Computed values

Crystal & System & Theory & Remark & Peak cross-section of the O K-edge absorption (1st of 3 peaks) [Mb] & Peak cross-section of the O K-edge absorption (2nd of 3 peaks) [Mb] & Peak cross-section of the O K-edge absorption (3rd of 3 peaks) [Mb] \\
\hline
amorphous 2:1:3 indium-gallium-zinc oxide & O atom (of a hydroxyl; neighbours In at 2.12 Å (which has 5 O), Zn at 2.24 Å (5 O), In at 2.28 Å (6 O); H at 1.009 Å; 1.01 Å from the defect) at interstitial H (charge +1; as a hydroxyl; nearest metals Zn at 2.5 Å, In at 2.7 Å, In at 2.7 Å, In at 2.7 Å and Zn at 2.9 Å), 1 eV line broadening, absolute energy scale set by the measured peak of ZnO & r²SCAN with half a core hole & not checked against measurements; a learned potential made the glass; includes a lasting rearrangement of the glass & 0.79 & 0.95 & 1.72 \\